When an unsupported 0.47-nm-thick nanosheet with (01-11) faces, made of Ta2N (ditantalum nitride) (P-3m1, no. 164) (6-atomic-layer slab, Ta-terminated on both sides, unrelaxed spacing of 0.18 Å to the subsurface N layer) is calculated with RPBE on rescaled r2SCAN geometries (remark: not checked against measurements), the per-atom excess energy E_exc vs. bulk (0 K) is 0.608 eV/atom and the effective surface energy γ_eff at 0 K (excess energy per nominal area) is 1.68 J m⁻².

We ran PBEsol on rescaled r2SCAN geometries on a suspended 1.34 nm diameter [100]-oriented nanowire of Os2Al3 (I4/mmm, no. 139) (32 atoms per unit cell, composition Al19Os13) (remark: not checked against measurements) and found that its energy ΔE above the bulk crystal at T = 0 K with Os metal as the reservoir for atoms in excess of stoichiometry is 0.674 eV/atom and its nominal-area surface energy γ (0 K, excess atoms at the chemical potential of bulk Os metal) is 2.65 J m⁻².

When a suspended 1.22 nm diameter [0001]-oriented nanowire of Cu2Al3 (P-3m1, no. 164) (40 atoms per unit cell, composition Al24Cu16) is calculated with r²SCAN (remark: not checked against measurements), the per-atom excess energy E_exc vs. bulk (0 K) is 0.392 eV/atom and the effective surface energy γ_eff at 0 K (excess energy per nominal area) is 1.32 J m⁻².

When a free-standing 3.66 nm thick (001) film of Al3Zr (I4/mmm) (D023 structure, 25 atomic layers, both faces Al-terminated and cut 2.14 Å above the next Al/Zr layer) is calculated with r²SCAN (remark: not checked against measurements), the energy ΔE above the bulk crystal at T = 0 K with Al metal as the reservoir for atoms in excess of stoichiometry is 0.083 eV/atom and the nominal-area surface energy γ (0 K, excess atoms at the chemical potential of bulk Al metal) is 1.42 J m⁻².

When an unsupported 0.78-nm-thick nanosheet with (110) faces, made of TaN (tantalum nitride) (Fm-3m, no. 225) (5-layer slab) is calculated with RPBE on rescaled r2SCAN geometries (remark: not checked against measurements), the per-atom excess energy E_exc vs. bulk (0 K) is 0.284 eV/atom and the effective surface energy γ_eff at 0 K (excess energy per nominal area) is 1.64 J m⁻².

When an unsupported 0.22-nm-thick nanosheet with (110) faces, made of Ru2Al3 (I4/mmm, no. 139) (thickness of 1 atomic plane) is calculated with r²SCAN (remark: not checked against measurements; magnetic here, unlike the bulk, perhaps spuriously), the per-atom excess energy E_exc vs. bulk (0 K) is 1.670 eV/atom and the effective surface energy γ_eff at 0 K (excess energy per nominal area) is 2.15 J m⁻².

We ran r²SCAN on a suspended 0.64 nm diameter [110]-oriented nanowire of Mo3Al (Pm-3n, no. 223) (15 atoms per unit cell, composition Al4Mo11) (remark: not checked against measurements) and found that its energy ΔE above the bulk crystal at T = 0 K with Al metal as the reservoir for atoms in excess of stoichiometry is 1.728 eV/atom and its nominal-area surface energy γ (0 K, excess atoms at the chemical potential of bulk Al metal) is 2.94 J m⁻².